Computed values

## IrNi₂Sc₈ (space group C2/m, No. 12)
DFT (r2SCAN) results
bulk modulus K: 87 GPa

## Ga₂Ru₃La (space group P6/mmm, No. 191)
DFT (r2SCAN) results
bulk modulus K: 153 GPa

## AuNi₂La (space group Pmma, No. 51)
DFT (r2SCAN) results
bulk modulus K: 103 GPa

## SrGaAl3 (space group I4mm)
DFT (r2SCAN) results
bulk modulus K: 59 GPa

## IrMg₃Y₄ (space group P4/mmm, No. 123)
DFT (r2SCAN) results
bulk modulus K: 54 GPa

## YRbS₄ (space group P4/nbm, No. 125)
DFT (r2SCAN) results
bulk modulus K: 45 GPa

## SnRh₆Hf (space group P4/mmm, No. 123)
DFT (r2SCAN) results
bulk modulus K: 231 GPa

## MnZnMg₆O₈ (space group P4/mmm, No. 123)
r2SCAN+U results
bulk modulus K: 168 GPa